wz-Al₀.₇₅Sc₀.₂₅N with a cation-site B concentration of 8.33%, (0001) film, ε_xx = ε_yy = +2%, single SQS cell (Al₃₂Sc₁₂B₄N₄₈) / DFT (r2SCAN) (remark: not checked against measurements) / lattice constant a: 3.274 angstrom / c-axis lattice parameter: 4.865 angstrom
Si(100)-(2×1) surface with every surface dimer terminated by one F per atom, etch step (*Si)2(*SiF)GeF → the surface without it + GeF2(g) (GeF2 leaving, with its neighbour's F; Ge in place of the reacting Si atom), A = 1.18 nm² per surface cell / r2SCAN+rVV10 (remark: not checked against measurements; for the first to leave a perfect terrace) / reaction energy with the adsorbed products as the final state: 4.07 eV
α-cristobalite SiO2(101) with 4.9 single silanols per nm², reaction Ge-O-H* + Hf(NMe2)4 → Ge-O-Hf(NMe2)3* + HNMe2 (next cycle's ligand exchange; following O-H* + GeCl4 → O-GeCl3* + HCl and then O-GeCl3* + H2O → O-GeCl2(OH)* + HCl and then O-GeCl2(OH)* + H2O → O-GeCl(OH)2* + HCl and then O-GeCl(OH)2* + H2O → O-Ge(OH)3* + HCl; the grafted Ge is bonded to one O of the surface), 1.63 nm² cell / r2SCAN+rVV10 (remark: other bonds change too) / zero-point energy correction to the reaction energy from the separated reactants to the separated products: 0.02 eV
*CHCCCH₂CHC → *CHCCCHCHC + *H over Rh(211) / RPBE//rev-vdW-DF2 / E_a from the adsorbed reactant: 1.13 eV
the gas-phase reaction Si(OMe)3(OSiH3) → Si(OMe)3 + OSiH3 / a collision-limit estimate on PBE0-D3(BJ) (remark: not checked against measurements) / upper limit of log10 k∞ (k∞ in s⁻¹) at 200 °C: -43.4 / upper limit of log10 k∞ (k∞ in s⁻¹) at 300 °C: -32.5 / upper limit of log10 k∞ (k∞ in s⁻¹) at 400 °C: -24.8
graphene-supported Sn_2 cluster, putative global minimum, unreacted with the surface / rev-vdW-DF2 (remark: the same calculation in r2SCAN+rVV10 missed its lab check; the program warned about an electronic state) / per-atom atomization energy of the supported cluster, to free atoms and the bare surface: 1.51 eV
aqueous [Ti(C₂H₃O₃)(OH)₃(H₂O)] complex, distorted octahedral, singlet, ligand bound by 1 alcohol OH and 1 carboxyl O, protonated at coordinated alcohol O; ligand, in any protonation state: glycolate / ωB97M-V/SMD//B3LYP-D4 with no outer waters / Wiberg bond order of the Ti–O(carboxyl) bond: 0.49 / Wiberg bond order from Ti to the ligand's alcohol OH: 0.27 / WBI_min(Ti–OH): 0.96 / largest Ti–O(hydroxo) Wiberg bond index: 0.98 / WBI(Ti–OH₂): 0.22
the aqueous equilibrium [Ce(H3SiO4)(H2O)7]²⁺ ⇌ [Ce(H3SiO4)(OH)(H2O)6]⁺ + H⁺, ligand, in any protonation state: silicate / r2SCAN-D4/SMD//B3LYP-D4 with 12 explicit outer waters (remark: the same calculation in ωB97M-V/SMD missed its lab check; the method's mean absolute error on like measurements is 2.6 log units; Ce's f orbital was held fixed, which can move it by several kJ/mol) / pK_a at 25 °C: 8.4